First-principles data

Q: What does HSE06 give for tetragonal CoPtCuAl5(110) surface [P4mm] (film 6.0 angstroms in thickness)?
A: The density of states within about 0.2 eV of the Fermi level is 0.322 states/eV per atom, the spin polarisation near the Fermi level is -0.24 % and the largest spin moment on one atom is 1.613 μB.